Computed values

m-hafnium oxide, molybdenum at an interstitial site, M_tot = 1 μ_B at q = +3, M_tot = 2 μ_B at q = +2, metastable state at q = +3 by HSE06 (remark: such values missed their lab check) => Franck–Condon relaxation energy in charge state +3 after a vertical transition from charge state +2 0.96 eV, Huang–Rhys S of the final charge state +3 after a vertical transition at the geometry of charge state +2 21, effective harmonic phonon energy of the q = +3 potential energy curve in the +3/+2 configuration coordinate diagram 39 meV, Franck–Condon relaxation energy in charge state +2 after a vertical transition from charge state +3 0.96 eV, Huang–Rhys S of the final charge state +2 after a vertical transition at the geometry of charge state +3 22, effective harmonic phonon energy of the q = +2 potential energy curve in the +3/+2 configuration coordinate diagram 37 meV
4H-silicon carbide, hydrogen–nitrogen defect pair (H(i)–N(i)), spin-polarized, total moment 1 μB at charge state +1 and 0 μB at charge state 0 by HISS (remark: such values missed their lab check) => Franck–Condon relaxation energy in charge state +1 after a vertical transition from charge state 0 0.55 eV, Huang–Rhys S of the final charge state +1 after a vertical transition at the geometry of charge state 0 6.2, effective harmonic phonon energy of the q = +1 potential energy curve in the +1/0 configuration coordinate diagram 85 meV, Franck–Condon relaxation energy in charge state 0 after a vertical transition from charge state +1 0.57 eV, Huang–Rhys S of the final charge state 0 after a vertical transition at the geometry of charge state +1 6.1, effective harmonic phonon energy of the q = 0 potential energy curve in the +1/0 configuration coordinate diagram 90 meV
β-silicon nitride [P63/m], titanium at an interstitial site, spin-polarized, total moment 2 μB at charge state +2 and 3 μB at charge state +1 by r²SCAN (remark: such values missed their lab check) => Franck–Condon relaxation energy in charge state +2 after a vertical transition from charge state +1 0.49 eV, Huang–Rhys S of the final charge state +2 after a vertical transition at the geometry of charge state +1 5.3, effective harmonic phonon energy of the q = +2 potential energy curve in the +2/+1 configuration coordinate diagram 77 meV, Franck–Condon relaxation energy in charge state +1 after a vertical transition from charge state +2 0.48 eV, Huang–Rhys S of the final charge state +1 after a vertical transition at the geometry of charge state +2 5.2, effective harmonic phonon energy of the q = +1 potential energy curve in the +2/+1 configuration coordinate diagram 75 meV
IGZO (InGaZnO4) [P2/m], substitutional sulfur impurity at the oxygen site, with an ordered cation distribution, O site with local environment 1 Ga + 3 In, mean neighbour distance 2.15 Å, net spin moment 0 μB when the charge is +6 and 1 μB when it is +5, in a metastable geometry when it is +6 by HISS (remark: it has rearranged away from the named sites; the same atoms are lower as another defect; one charge is never the lowest (negative U); an unsure charge correction; such values missed their lab check) => Franck–Condon relaxation energy in charge state +6 after a vertical transition from charge state +5 2.54 eV, Huang–Rhys S of the final charge state +6 after a vertical transition at the geometry of charge state +5 82, effective harmonic phonon energy of the q = +6 potential energy curve in the +6/+5 configuration coordinate diagram 29 meV, effective harmonic phonon energy of the q = +5 potential energy curve in the +6/+5 configuration coordinate diagram 26 meV